DFT results

r2SCAN meta-GGA run on orthorhombic PdSr₂(001) slab (#62), Sr termination above Pd, Sr and Sr finished: tensile surface stress τ averaged over in-plane directions = 0.7 N/m
r2SCAN with HSE06 band edges run on chalcopyrite BeSiN₂ (#122), Al-on-Be substitution, in the growth that favours it most finished: E_form at the VBM (q = +1) = -2.86 eV, E_form at the VBM (q = 0) = 1.94 eV
r2SCAN+rVV10 run on C4H7N8NaO3 (P-1), (100) surface, ending in H over HON, from the bulk band edges finished: IP = 6.54 eV
r2SCAN+rVV10 run on W0.95V0.05S2 (R3m), random alloy finished: V/N = 18.0 Å^3/atom
r2SCAN meta-GGA run on β-V₂O₅P(110) slab (#141), a half layer of OP termination above V₂O₄ finished: tensile surface stress τ averaged over in-plane directions = 0.2 N/m
r2SCAN+U run on rhombohedral CoLa₂Ba₂Te₂O₁₂(01-15) slab (#148), O (out of TeO₃) termination above LaO₂, Ba, O, TeO₂ (out of TeO₃), Co, TeO₃, O, Ba, LaO₂, LaO₂, Ba, O, TeO₃ and Co, from the bulk band edges finished: IP = 5.55 eV
r2SCAN with HSE06 band edges run on Hf2ON2 (P1), Si on N's site, site 1a at 0.74 0.49 0.95 (remark: further charges may be stable) finished: unpaired electron number in the q = +3 state = 0.00, unpaired electron number in the q = +1 state = 0.00, unpaired electron number in the q = 0 state = 1, unpaired electron number in the q = -1 state = 0.00
r2SCAN meta-GGA run on hexagonal Ni₁₂Zr₂P₇ (#174) finished: shortest Ni–P bond length = 2.14 Å, shortest Zr–P bond length = 2.77 Å
HSE06 hybrid DFT run on trigonal Na₂GeTeO₆(11-24) slab (#163), NaO termination above GeTeO₄, from the bulk band edges finished: electron affinity = 2.47 eV
r2SCAN meta-GGA run on Pt5InP (P4/mmm), neutral P vacancy, P-rich finished: defect formation energy = 3.08 eV
HSE06 hybrid DFT run on Hg0.371Cd0.629Te (F-43m), random alloy finished: bandgap calculated with spin–orbit coupling (SOC) = 0.66 eV, computed bowing constant of the band gap = 0.16 eV
r2SCAN meta-GGA run on tetragonal Mo₅Si₃ (#140), dilute C-on-Si substitution finished: E_sol at the solubility limit = 2.46 eV, relaxation volume ΔV_rel = -6.1 Å³ per solute atom
HSE06 hybrid DFT run on orthorhombic Ce₂NCl₃(011) slab (#72), Ce termination above Cl, from the bulk band edges finished: electron affinity = 1.03 eV
r2SCAN meta-GGA run on GaRuO4 (P21/c), (11-1) surface, ending in O over GaRuO2 finished: outward relaxation of surface O atoms relative to the slab center = 0.00 Å
RPA+ on HSE06's orbitals run on ZnO, Fe interstitial migration, +2 charge state, unpaired electrons: 4 (remark: this method missed its lab check) finished: activation energy for migration in the (0 0 1) plane = 0.56 eV
r2SCAN with HSE06 band edges run on CaSnF6 (Fm-3m), Sn on Ca's site (remark: further charges may be stable) finished: emission FWHM at room temperature for hole capture in charge state 0 = 0.82 eV
r2SCAN meta-GGA run on monoclinic ZnGaInO₄ (#10), pair made of a missing O atom and a Mg-on-Zn substitution, an ordered alloy finished: transition level (0/+2) above E_v = 1.54 eV
PBE0 run on monoclinic HfO₂, pair made of a W-on-Hf substitution and a La-on-Hf substitution finished: pairing energy (La_Hf⁰ + W_Hf⁺² -> (La_Hf-W_Hf)⁺², positive means attraction) = 0.39 eV, pairing energy (La_Hf⁻¹ + W_Hf⁺² -> (La_Hf-W_Hf)⁺¹, positive means attraction) = 0.73 eV, pairing energy (La_Hf⁻¹ + W_Hf⁺¹ -> (La_Hf-W_Hf)⁰, positive means attraction) = 0.42 eV, pairing energy (La_Hf⁻¹ + W_Hf⁰ -> (La_Hf-W_Hf)⁻¹, positive means attraction) = 0.15 eV, pairing energy (La_Hf⁻¹ + W_Hf⁻¹ -> (La_Hf-W_Hf)⁻², positive means attraction) = 0.03 eV
HSE06 hybrid DFT run on β-B2O3 (Cmc21), B vacancy finished: triple acceptor level (-3/-2) above E_v = 4.95 eV, triple acceptor level (-3/-2) below E_c = 5.69 eV
r2SCAN with HSE06 band edges run on gamma-Y2Si2O7 (P21/c), P on Si's site finished: transition level (-1/+1) above E_v = 5.13 eV, transition level (-1/+1) below E_c = 1.59 eV, transition level (-3/-1) above E_v = 6.32 eV, transition level (-3/-1) below E_c = 0.41 eV
r2SCAN+rVV10 with HSE06 band edges run on InGaAlSb3 (Imm2), Mg on In's site, in the growth that favours it most finished: E_form at the VBM (q = 0) = 0.66 eV, E_form at the VBM (q = -1) = 0.69 eV
r2SCAN meta-GGA run on GaN, pair made of a F interstitial and a S-on-N substitution finished: metastable donor level (0/+1) above E_v = -0.48 eV
r2SCAN meta-GGA run on CaMg2Ni9 (R-3m), (01-12) surface, ending in 3 Ni over Mg finished: surface energy = 1.88 J m⁻²
r2SCAN+rVV10 run on triclinic C₁₂H₈Hg₂I₄N₆(111) slab (#2), I (out of C₂N₂I) termination above I, from the bulk band edges finished: electron affinity = 5.66 eV